DFT results

a-HfO₂ with an OH site density of 6.7 sites/nm², reaction O-[C3H9Si]* + ZrCp(NMe2)3 → O-Zr(C5H5)(NMe2)2* + [C3H9Si]NMe2 (ZrCp(NMe2)3 = (cyclopentadienyl)tris(dimethylamido)zirconium) at a full inhibitor layer of (dimethylamino)trimethylsilane (bound by SiMe3(NMe2) + H* → SiC3H9* + C2H7N; 2.5 per nm²), 1.19 nm² cell, gas at 10 Pa by transition-state theory on rev-vdW-DF2//r²SCAN+rVV10 (remark: not checked against measurements; a higher saddle may lie on the way; a spectator ligand has slipped on or left its metal; from a constrained structure, not a true saddle; one patch of a glass that a learned potential made; with estimated vibrations) => log10 of the site-normalised net rate (s⁻¹) at 150 °C, parallel reactions not considered -32.9, log10 of the site-normalised net rate (s⁻¹) at 250 °C, parallel reactions not considered -27.7, log10 of the site-normalised net rate (s⁻¹) at 350 °C, parallel reactions not considered -24.1